Simulation summary

We ran hybrid DFT (HSE06) on a neutral H interstitial in KICl2 (R-3m) (28-atom cell) and found that its largest displacement of a host atom is 1.738 Å. When HNiOCl(010) (R3m) (6.5 Å film) is calculated with DFT (r2SCAN), the magnetization M is 0.50 μB/atom. When Cu2Al2Se3Te (C2) is calculated with DFT-PBEsol, the B_0 is 69 GPa. We ran DFT (r2SCAN) on PtCu2Al (I-4m2) and found that its formation energy from the elements is -0.51 eV per atom.